Computed values

SrMoF₆ in R3̄, #148 / PBEsol / enthalpy of formation: -3.00 eV/atom
Sc₃Rh in Pnma, #62 / r²SCAN / enthalpy of formation: -0.58 eV/atom
Ti₂CoAl₃ in P6₃/mmc, #194 / MACE-MPA-0 (machine-learned potential) / enthalpy of formation: -0.47 eV/atom
RhNi₃Se₈ in P3̄m1, #164, atomically thin sheet, layer count 1 / HSE06+D3(BJ) (remark: doubtful: it includes the strain energy of another functional's geometry) / enthalpy of formation: -0.19 eV/atom
iron disilicide (FeSi₂) in Cmce, #64 / PBEsol / enthalpy of formation: -0.56 eV/atom; vs observed: formation enthalpy = -18.6 kcal/mol (298 K)
AgCdGaTeSe2 in Cc / PBEsol / enthalpy of formation: -0.37 eV/atom
orthorhombic yttrium orthoaluminate / r²SCAN / enthalpy of formation: -3.65 eV/atom; vs observed: formation enthalpy = -1813.4 kJ/mol (perovskite, 298 K)
Ba₂AuP in R3̄m, #166 / HSE06 / enthalpy of formation: -0.96 eV/atom
Fr₂Tl₃I₅ in C2/m, #12 / PBEsol / enthalpy of formation: -1.08 eV/atom
In₂Ga₅Sb₇ in Cm, #8 / N12 / enthalpy of formation: -0.10 eV/atom
Hf2ZrTiSe8 in P2/m, sheet, 1 layer / PET-OMat-S (machine-learned potential) (remark: doubtful: it includes the strain energy of another functional's geometry) / enthalpy of formation: -1.28 eV/atom
MnRhP in Pnma, #62 / HSE06 (remark: doubtful: it includes the strain energy of another functional's geometry) / enthalpy of formation: -0.78 eV/atom